DFT results

Hg3GeS4 in P1, No. 1 was studied in HSE06+D3(BJ), where its lowest optical phonon at the zone centre (negative if imaginary) equals 32.72 cm⁻¹.

Ti2MoAlN2 in Imm2, No. 44 (at a pressure of 4 GPa) was studied in DFT-LDA, where its volume equals 11 Å³ per atom.

Within r²SCAN, FeNiP in P-62m, No. 189 (applied [11-20]–[0001] shear of +1.8%) is found to have a lowest optical phonon at the zone centre (negative if imaginary) of 120.8 cm⁻¹.

Within HSE, TaVGa in Imma, No. 74 ((100)-plane biaxial strain: +1%) is found to have a density of states within about 0.2 eV of the Fermi level of 0.493 states/eV per atom, an energy relative to the unstrained cell of 3.687 meV/atom and a mean in-plane stress, positive in tension of 3.742 GPa.

molybdenum(VI) oxide in P4/ncc, No. 130 was studied in MACE-MPA-0 (machine-learned potential), where its highest zone-centre vibration of the computed cell equals 1015 cm⁻¹.

B7As2Sb5 in R3m, No. 160 was studied in r²SCAN, where its density equals 5.874 g/cm³, its mean distance to the nearest neighbour equals 2.180 Å, its lattice constant a equals 3.626 Å, its lattice constant c equals 62.14 Å and its mean distance from the B site to its 4 nearest neighbours equals 2.221 Å.

Within PET-OMat-S (machine-learned potential), CdSc2Ag in P4/mmm, No. 123 is found to have an elastic constant C44 of 47.39 GPa, a Poisson's ratio (Hill average) of 0.309, a longitudinal speed of sound in a polycrystal of 4.296 km/s, a transverse speed of sound in a polycrystal of 2.260 km/s and an elastic Debye temperature of 271.4 K.

MgZnS2 in I-42d, No. 122 (uniaxially strained by +3% along [110]) was studied in GGA-PBEsol, where its computed smallest direct gap equals 2.562 eV.

Within SevenNet-0 (machine-learned potential), LaAgSeS in P3m1 is found to have a lowest optical phonon at the zone centre (negative if imaginary) of 17.08 cm⁻¹.

Within HSEsol, AuAl in P4/nmm, No. 129 is found to have a volume of 16 Å³ per atom.

CsKAuP in P21/m (at 4 GPa) was studied in r²SCAN, where its lowest optical phonon at the zone centre (negative if imaginary) equals 44.90 cm⁻¹.

Within GGA-PBEsol, Ir2CuTa in Fm-3m is found to have an elastic constant C44 of 164.6 GPa and a Poisson's ratio (Hill average) of 0.400.

Ti2Co3Al in R-3m was studied in GGA-PBEsol, where its bulk modulus equals 197 GPa.

Within N12, zinc-blende CdSe in F-43m (-3% uniaxial strain along [110]) is found to have a computed band gap of 0.5 eV. Experiment gives unstrained CdSe (sphalerite, F-43m) a band gap of 1.7 eV (300 K, direct).

β-MoB2 in R-3m was studied in PET-OMat-S (machine-learned potential), where its formation energy equals -0.4 eV per atom. Measurements on MoB2 (phase not stated) find a formation enthalpy of -23 kcal/mol, or -0.332 eV/atom (298 K).

Within r2SCAN+SOC, KPt2P2 in I4/mmm is found to have a density of states within about 0.2 eV of the Fermi level of 0.407 states/eV per atom.

Cs2KRbSeS in I212121, No. 24 was studied in r²SCAN, where its formation energy equals -1.2 eV per atom.

LiRuF6 in P312, No. 149 was studied in GGA-PBEsol (remark: doubtful), where its mean electron effective mass equals 5.26 electron masses.

Within GGA-PBEsol, BaAl2AuZn in I4mm, No. 107 is found to have a resistivity at 300 K of 26 μΩ cm.

Within PET-OMAD-S (machine-learned potential), PbSi5C6 in Pmm2, No. 25 (remark: without LO-TO splitting) is found to have a highest zone-center phonon frequency of 870 cm⁻¹.

Pd3Ag2AuO6 in P2/m was studied in MACE-MPA-0 (machine-learned potential), where its shear modulus (Hill average) equals 30.67 GPa, its Young's modulus (Hill average) equals 84.47 GPa, its highest zone-centre vibration of the computed cell equals 498.6 cm⁻¹, its energy of mixing from PdAgO2 and PdAuO2 in the Pmmm structure equals -9.791 meV/atom, its Poisson's ratio (Hill average) equals 0.377 and its longitudinal speed of sound in a polycrystal equals 4.351 km/s.

BaO3 in Aea2, No. 41 (at a pressure of 7.5 GPa) was studied in GGA-PBEsol (remark: without LO-TO splitting), where its highest zone-center phonon frequency equals 944 cm⁻¹.

Within r2SCAN+D3(BJ), TiSeTe in P-3m1, No. 164 is found to have a lowest optical phonon at the zone centre (negative if imaginary) of 28.96 cm⁻¹.

Ag2In in Cmcm was studied in SevenNet-0 (machine-learned potential) (remark: without LO-TO splitting), where its highest zone-center phonon frequency equals 131 cm⁻¹.